Simulation summary

We ran HSE06 on interstitial Mg in alpha-quartz SiO2 (space group P3221) and found that its r_min(Mg–O), charge state q = +2 is 2.00 Å and its r_min(Mg–O), charge state q = 0 is 1.82 Å.
When an interstitial Mg atom (Mg_i) in polar orthorhombic zirconia is calculated with r2SCAN (remark: this charge state isn't settled), the r_min(Mg–O), charge state q = -2 is 1.92 Å.
We ran r2SCAN on an interstitial Mg atom (Mg_i) in trigonal lithium niobate (remark: the guest may have taken a host atom's site) and found that its r_min(Mg–O), charge state q = +2 is 2.01 Å.
When Mg replacing Ti (Mg_Ti) in anatase titanium dioxide (space group I41/amd, No. 141) is calculated with HSE06 (remark: this charge state isn't settled), the r_min(Mg–O), charge state q = -2 is 2.02 Å and the Mg dopant offset from the lattice site at q = -2 is 0.00 Å.
When an interstitial Mg atom (Mg_i) in HfZrO4 (HZO) (space group Cmmm, No. 65) is calculated with r2SCAN, the r_min(Mg–O), charge state q = +1 is 1.91 Å.
When an interstitial Mg atom (Mg_i) in sinoite (disilicon dinitride oxide) is calculated with r2SCAN, the r_min(Mg–O), charge state q = 0 is 1.91 Å.
We ran HSE06 on Mg replacing Hf (Mg_Hf) in HfSiO4 (hafnium silicate) (space group I41/amd, No. 141) (remark: this charge state isn't settled) and found that its r_min(Mg–O), charge state q = +2 is 1.87 Å, its Mg dopant offset from the lattice site at q = +2 is 0.50 Å, its r_min(Mg–O), charge state q = +1 is 1.87 Å, its Mg dopant offset from the lattice site at q = +1 is 0.38 Å, its r_min(Mg–O), charge state q = 0 is 2.00 Å and its Mg dopant offset from the lattice site at q = 0 is 0.32 Å.
When interstitial Mg in rutile SnO2 (space group P42/mnm) is calculated with HSE06, the r_min(Mg–O), charge state q = +2 is 1.90 Å.
We ran r2SCAN on Mg replacing Pb (Mg_Pb) in tetragonal lead titanate (space group P4mm, No. 99) and found that its r_min(Mg–O), charge state q = 0 is 2.02 Å and its Mg dopant offset from the lattice site at q = 0 is 0.80 Å.
We ran r2SCAN on an interstitial Mg atom (Mg_i) in WO3 (tungsten trioxide) (space group P21/c, No. 14) and found that its r_min(Mg–O), charge state q = +2 is 2.12 Å.
We ran DD-RSH-CAM on Mg replacing Zr (Mg_Zr) in zircon-type ZrSiO4 (remark: this charge state isn't settled) and found that its r_min(Mg–O), charge state q = -2 is 2.16 Å and its Mg dopant offset from the lattice site at q = -2 is 0.00 Å.
When an interstitial Mg atom (Mg_i) in ordered inverse spinel zinc orthostannate (space group P4122, No. 91) is calculated with DD-RSH-CAM (remark: the guest may have taken a host atom's site), the r_min(Mg–O), charge state q = +2 is 2.03 Å.